| Crystal | Case | Theory | Remark | Result |
|---|---|---|---|---|
| amorphous SiO2 surface with an OH density of 4.1 nm⁻² | inhibitor layer of acetic acid (bound by AcOH + OH* → C2H3O2* + H2O), slab cell with a surface area of 1.45 nm² | ωB97M-V//r2SCAN+rVV10 | r2SCAN+rVV10 missed its lab check on layers' densities and losses; one patch of a glass that a learned potential made; the slab has a lower form | saturation coverage (until sites run out or further molecules gain over 0.5 eV less than the first) 3.4 molecules per nm² |
| amorphous HfO2 surface with an OH density of 6.7 nm⁻² | inhibitor layer of aniline (bound by aniline + OH* → C6H6N* + H2O), slab cell with a surface area of 1.19 nm² | r2SCAN+rVV10 | this method missed its lab check on layers' densities and losses; one patch of a glass that a learned potential made; the full layer is unfavourable at 200 °C and 100 Pa | saturation coverage (until sites run out or further molecules gain over 0.6 eV less than the first) 4.2 molecules per nm² |
| W(110) (clean surface) | inhibitor layer of diethyl sulfide (bound by Et2S → C2H5S* + C2H5*), slab cell with a surface area of 1.48 nm² | optB88-vdW//r2SCAN+rVV10 | r2SCAN+rVV10 missed its lab check on layers' densities and losses | saturation coverage (until sites run out or further molecules gain over 2.0 eV less than the first) 2.7 molecules per nm² |
| amorphous Al2O3 with 7.2 OH per nm² | inhibitor layer of (dimethylamino)trimethylsilane (bound by SiMe3(NMe2) + H* → SiC3H9* + C2H7N), 1.11 nm² cell | r2SCAN+rVV10 | this method missed its lab check on layers' densities and losses; one patch of a glass that a learned potential made; the slab has a lower form | saturation coverage (until sites run out or further molecules gain over 0.5 eV less than the first) 2.7 molecules per nm² |